Task: estimate the r2SCAN-D4//ωB97X-D3(BJ) result for the gas-phase dissociative electron attachment e⁻ + SiMe2(SMe) → SiMe(SMe)⁻ + CH3 (remark: not checked against measurements).
Answer: 0 K thermochemical limit for the reaction 1.59 eV

Task: estimate the B2GP-PLYP-D3(BJ)//ωB97X-D3(BJ) result for the gas-phase dissociative electron attachment e⁻ + Sb(NMe2)2 → Sb(NMe2)⁻ + NMe2 (remark: not checked against measurements).
Answer: 0 K thermochemical limit for the reaction 1.11 eV

Task: estimate the r2SCAN-D4//ωB97X-D3(BJ) result for gas-phase negative ion formation via e⁻ + PtF₃ → PtF₂ + F⁻ (remark: not checked against measurements).
Answer: 0 K thermochemical limit for the reaction -0.85 eV

Task: estimate the B2GP-PLYP-D3(BJ)//ωB97X-D3(BJ) result for S–O bond scission on electron attachment to gas-phase SO giving S⁻ and neutral O (remark: not checked against measurements).
Answer: 0 K thermochemical limit for the reaction 3.28 eV

Q: What does PBE0-D3(BJ)//ωB97X-D3(BJ) give for gas-phase negative ion formation via e⁻ + CoOI → CoO + I⁻ (remark: not checked against measurements)?
A: The 0 K thermochemical limit for the reaction is -0.04 eV.

Task: estimate the r2SCAN-D4//ωB97X-D3(BJ) result for the gas-phase ion-pair formation e⁻ + tfac → CH3C(O)CHCO⁺ + CF3⁻ + e⁻ (parent molecule: the neutral radical of the trifluoroacetylacetonato ligand) (remark: not checked against measurements).
Answer: 0 K thermochemical limit for the reaction 8.87 eV

Q: What does ωB97M-V//ωB97X-D3(BJ) give for gas-phase negative ion formation via e⁻ + SiFClBr₂ → SiFClBr + Br⁻ (remark: not checked against measurements)?
A: The 0 K thermochemical limit for the reaction is 0.74 eV.

Q: What does r2SCAN-D4//ωB97X-D3(BJ) give for the gas-phase dissociative electron attachment e⁻ + AlMe(OH2) → Al(OH2) + CH3⁻ (remark: not checked against measurements; a structure keeps a stray imaginary mode)?
A: The 0 K thermochemical limit for the reaction is 2.91 eV.

Task: estimate the ωB97M-V//ωB97X-D3(BJ) result for the gas-phase ion-pair formation e⁻ + Ir(CO)2 → Ir(CO)⁻ + CO⁺ + e⁻ (remark: not checked against measurements; unsure, as CCSD(T) disagrees; includes a large, rough spin-orbit shift).
Answer: 0 K thermochemical limit for the reaction 15.29 eV

Task: estimate the B2GP-PLYP-D3(BJ)//ωB97X-D3(BJ) result for ion-pair production in the gas phase (e + RuI(CO)₃ → CO⁺ + RuI(CO)₂⁻ + e) (remark: not checked against measurements).
Answer: 0 K thermochemical limit for the reaction 12.25 eV

Task: estimate the ωB97M-V//ωB97X-D3(BJ) result for the gas-phase dissociative ionization e⁻ + InMe(iPr) → InMe⁺ + iPr + 2 e⁻ (remark: not checked against measurements).
Answer: 0 K thermochemical limit for the reaction 8.11 eV

Q: What does CCSD(T)//ωB97X-D3(BJ) give for the gas-phase dissociative electron attachment e⁻ + P(NMe2) → P⁻ + NMe2 (remark: not checked against measurements; spin-contaminated)?
A: The 0 K thermochemical limit for the reaction is 2.09 eV.